DFT results

Crystal, Symmetry, Method, Result
Li2Ge2O5, #37, r²SCAN + SOC, spin splitting of the valence band 0.00 meV; SOC-induced conduction-band spin splitting 0.00 meV
Pt4Sr3Sb4, #71, r²SCAN+rVV10, volume-specific absorption cross-section σ_abs/V of a small sphere in H₂O (400–700 nm) 19 μm²/μm³; volume-specific absorption cross-section σ_abs/V of a small sphere in H₂O (700–1350 nm) 10 μm²/μm³